DFT results

crystal	case	theory	remark	longitudinal sound speed along c at open circuit [km/s]
wz-BeO with a cation-site Mg concentration of 4.17%	stress-free, one quasi-random Be46Mg2O48 cell	HSE	not checked against measurements	12.33
AlN (wurtzite), Ca content 16.7% and Si content 16.7% of cation sites	(0001) film at +3% biaxial strain, one quasi-random Al32Ca8Si8N48 cell	GGA-PBEsol	not checked against measurements	9.11
wz-ZnO with a cation-site Mg concentration of 33.3%	(0001) film at -2% biaxial strain, one quasi-random Zn32Mg16O48 cell	GGA-PBEsol	not checked against measurements	7.16
AlN (wurtzite), Mg content 16.7% and Ge content 16.7% of cation sites	stress-free, one quasi-random Al32Mg8Ge8N48 cell	DFT-LDA	-	9.76
hexagonal wurtzite Al0.67Sc0.33N with a cation-site Si fraction of 4.17% and an anion-site C fraction of 4.17%	stress-free, one quasi-random Al30Sc16Si2C2N46 cell	DFT-LDA	-	8.65
wz-Al0.67Sc0.33N with a cation-site In concentration of 4.17%	stress-free, one quasi-random Al30Sc16In2N48 cell	HSE	-	8.51
wz-Al0.67Sc0.33N with a cation-site Y concentration of 4.17%	stress-free, one quasi-random Al30Sc16Y2N48 cell	GGA-PBEsol	-	8.16
wz-AlN with a cation-site Ga concentration of 33.3%	stress-free, one quasi-random Al32Ga16N48 cell	GGA-PBEsol	-	9.56
wurtzite AlN with Mg on 16.7% of the cation sites and Hf on 16.7% of the cation sites	(0001) film at -3% biaxial strain, one quasi-random Al32Mg8Hf8N48 cell	GGA-PBEsol	not checked against measurements	7.96
GaN (wurtzite), Mg content 8.33% and Ti content 8.33% of cation sites	(0001) film at 0% biaxial strain, one quasi-random Ga40Mg4Ti4N48 cell	GGA-PBEsol	not checked against measurements	7.66
wurtzite AlN with In on 41.7% of the cation sites	stress-free, one quasi-random Al28In20N48 cell	r²SCAN	-	8.00
wurtzite Zn0.67Mg0.33O:Ti with 2.08% cation-site substitution and 2.08% of cation sites vacant for charge compensation	stress-free, one quasi-random Zn30Mg16TiO48 cell	DFT-LDA	not checked against measurements	6.52